DFT (PBEsol) gives the band of the bend of SiH bonded to C and two Si (mixed with the antisymmetric Si-C stretch of C bonded to four Si; skeletal bend at C bonded to four Si; the lower in wavenumber of 2 such; one mode per cell) at the reacting site after the step SiH2Cl2(g) → SiHCl2* + H* (at the two atoms of one dimer (bare Si and bare C)) on clean 2×1-reconstructed Si(001) surface (2.4 nm² surface cell) (remark: the product may have lower forms; less sure, as it couples to atoms that were held) a harmonic wavenumber of 569 cm-1.
HSE06 hybrid DFT predicts that Ga on Ge's site next to a vacancy of Ge in diamond-cubic Ge [Fd-3m] (in its lowest form at each charge) has a change in formation energy at a hydrostatic volume change of -1.5% (charge 0) of -89 meV, a change in formation energy at a hydrostatic volume change of +1.5% (charge 0) of 64 meV, a change in formation energy at -2% biaxial strain in the (001) plane in the most favourable orientation (charge 0) of -338 meV, a change in formation energy at +2% biaxial strain in the (001) plane in the most favourable orientation (charge 0) of 1 meV, a change in formation energy at -1% strain under uniaxial stress along [110] in the most favourable orientation (charge 0) of -105 meV and a change in formation energy at +1% strain under uniaxial stress along [110] in the most favourable orientation (charge 0) of -9 meV.
HSE06 on r²SCAN geometries predicts that an O atom (bonded to 3 In and 1 Ga; 3.30 Å from the defect) at an O vacancy (charge +2; the missing O was bonded to 2 In and 1 Ga; nearest metals Ga at 2.1 Å, In at 2.2 Å, In at 2.3 Å, In at 3.1 Å and Zn at 3.4 Å) in a-InGaZnO (In:Ga:Zn = 3:1:1) (remark: such values missed their lab check; a learned potential made the glass) has a quadrupole coupling C_Q of ¹⁷O of 2.96 MHz.
r²SCAN-D4//ωB97X-D3(BJ) predicts that the gas-phase formation of RuH4F and HF from RuH3F2 and H2 by protonolysis (remark: the same calculation in ωB97M-V missed its lab check on transition metals' reaction enthalpies) has a reaction enthalpy at 298 K of -4.1 kJ/mol.
r²SCAN+rVV10 predicts that the reaction Si-CH3 + CH3OH → Si-OCH3 + CH4 of one molecule with one Si-CH3 bond in organosilicate glass (SiCOH) with one methyl group to three Si (modelled as Si30C10O55H30) (at one 1.84 Å bond picked for a low transition state, with the attacked Si bonded to 3 O and 1 C, and the leaving C to 3 H and 1 Si at angles of 110°, 111° and 112° to the bond, with the molecule beside it, before it reacts) (remark: the glass is a bond-switching model) has a Bader charge of the attacked Si of 3.15 e, a Bader charge of the leaving C of -0.82 e, a Bader charge of the molecule's O of -1.19 e and a Bader charge of the transferred H of 0.63 e.
transition-state theory on RPBE with r²SCAN+rVV10's prefactor gives a single Au atom adsorbed at a close-packed step of Pt(100) (remark: the same calculation in r2SCAN+rVV10 missed its lab check on barriers; the prefactor is assumed, and may be tenfold off) a rate per path of descending the step by exchange (25 °C) of 3.1e-08 s⁻¹, a rate per path of descending the step by exchange (100 °C) of 0.00030 s⁻¹, a rate per path of descending the step by exchange (250 °C) of 10 s⁻¹ and a rate per path of descending the step by exchange (400 °C) of 3300 s⁻¹.
HSE06 hybrid DFT gives a B-on-N antisite in BN [#216] (μ_tot(q = 0) = 2 μB, μ_tot(q = -1) = 1 μB) (remark: the spin is unsure; such values missed their lab check) a relaxation energy (charge 0, from the geometry of charge -1) of 0.74 eV, a Huang Rhys factor (charge 0, from the geometry of charge -1) of 6.5, an effective phonon energy (charge 0, along the 0/-1 configuration coordinate) of 105 meV, a relaxation energy (charge -1, from the geometry of charge 0) of 0.79 eV, a Huang Rhys factor (charge -1, from the geometry of charge 0) of 6.4 and an effective phonon energy (charge -1, along the 0/-1 configuration coordinate) of 116 meV.
r2SCAN meta-GGA predicts that substitutional Ti on the C site at the 30° Shockley partial dislocation in C [#227] (Burgers vector 1/6⟨112⟩, line along ⟨110⟩, glide plane (111), core structure: glide set, with its core atoms paired along the line, one defect per 10.1 Å of line) has a distance from Ti to its nearest atom (in the bulk, charge 0) of 1.80 Å, a Löwdin charge of Ti (in the bulk, charge 0) of 0.89 e and a relaxation volume (in the bulk, charge 0) of 11.4 Å³.